Computed values

With r²SCAN with HSE06 band edges, we obtain for Nb on Sn's site in rutile SnO2 [P42/mnm] (with the pure elements as reservoirs) (remark: not checked against measurements) a formation energy with Fermi level in mid gap of -4.46 eV and a most stable charge with Fermi level in mid gap of 1 e.
Calculations on Al on Hf's site in HfO2 [Pca21] (with the pure elements as reservoirs) with rev-vdW-DF2 with HSE06 band edges (remark: not checked against measurements) yield a formation energy with Fermi level in mid gap of 2.99 eV and a most stable charge with Fermi level in mid gap of -1 e.
Calculations on Cr on Ti's site in rutile TiO2 [P42/mnm] (with the pure elements as reservoirs) with HSE06 (remark: a hybrid suits this metal reservoir poorly; not checked against measurements) yield a formation energy with Fermi level in mid gap of 3.48 eV, a most stable charge with Fermi level in mid gap of -1 e, a formation energy with Fermi level at valence band top (charge +2) of 2.83 eV, a formation energy with Fermi level at valence band top (charge +1) of 3.35 eV, a formation energy with Fermi level at valence band top (charge 0) of 4.18 eV and a formation energy with Fermi level at valence band top (charge -1) of 5.19 eV.
Calculations on the point defect Ca(Si) in sinoite (disilicon dinitride oxide) (each chemical potential set to the energy per atom of the pure element) with HSE06 (remark: not checked against measurements) yield a formation energy with Fermi level in mid gap of 3.86 eV, a most stable charge with Fermi level in mid gap of -2 e, a formation energy with Fermi level at valence band top (charge 0) of 6.67 eV, a formation energy with Fermi level at valence band top (charge -1) of 8.17 eV and a formation energy with Fermi level at valence band top (charge -2) of 10.46 eV.
Calculations on a B dopant on a Cu site in Cu₂O [Pn3̄m] (with the pure elements as reservoirs) with r²SCAN with HSE06 band edges (remark: not checked against measurements) yield a formation energy with Fermi level in mid gap of 0.50 eV and a most stable charge with Fermi level in mid gap of 0.00 e.
Calculations on the point defect Nᵢ in α-germanium monotelluride (each chemical potential set to the energy per atom of the pure element) with HSE06 (remark: a lower state may be missing; not checked against measurements) yield a formation energy with Fermi level in mid gap of 1.90 eV, a most stable charge with Fermi level in mid gap of -1 e, a formation energy with Fermi level at valence band top (charge -1) of 2.26 eV and a formation energy with Fermi level at valence band top (charge -3) of 3.14 eV.
With rev-vdW-DF2 with HSE06 band edges, we obtain for interstitial C in ZnTe [F-43m] (with the pure elements as reservoirs) (remark: a lower state may be missing; not checked against measurements) a formation energy with Fermi level in mid gap of 5.34 eV and a most stable charge with Fermi level in mid gap of -1 e.
Calculations on interstitial O in wurtzite AlN [P63mc] (with the pure elements as reservoirs) with r²SCAN with HSE06 band edges (remark: a lower state may be missing; not checked against measurements) yield a formation energy with Fermi level in mid gap of 1.42 eV and a most stable charge with Fermi level in mid gap of 0.00 e.
With HSE06, we obtain for As on Al's site in zinc-blende AlP [F-43m] (with the pure elements as reservoirs) (remark: not checked against measurements) a formation energy with Fermi level in mid gap of 2.90 eV, a most stable charge with Fermi level in mid gap of 1 e, a formation energy with Fermi level at valence band top (charge +2) of 0.80 eV, a formation energy with Fermi level at valence band top (charge +1) of 1.76 eV and a formation energy with Fermi level at valence band top (charge 0) of 3.18 eV.
Calculations on the point defect Sb(S) in 2H-tungsten disulphide (each chemical potential set to the energy per atom of the pure element) with HSE06 (remark: not checked against measurements) yield a formation energy with Fermi level in mid gap of 2.27 eV, a most stable charge with Fermi level in mid gap of -1 e, a formation energy with Fermi level at valence band top (charge 0) of 2.97 eV and a formation energy with Fermi level at valence band top (charge -1) of 3.06 eV.
Calculations on H on O's site in ZrO2 [P42/nmc] (with the pure elements as reservoirs) with rev-vdW-DF2 with HSE06 band edges (remark: not checked against measurements) yield a formation energy with Fermi level in mid gap of 2.99 eV and a most stable charge with Fermi level in mid gap of 3 e.
With r²SCAN+rVV10 with HSE06 band edges, we obtain for the point defect Cl(Sb) in zinc-blende indium(III) antimonide (each chemical potential set to the energy per atom of the pure element) (remark: an unsure finite-size correction; not checked against measurements) a formation energy with Fermi level in mid gap of -0.54 eV and a most stable charge with Fermi level in mid gap of 2 e.